Simulation summary

r²SCAN+rVV10 run on HgUO4 (Cmmm) finished: volumetric mass density = 9.21 g/cm³, energy of cohesion = 5.34 eV atom⁻¹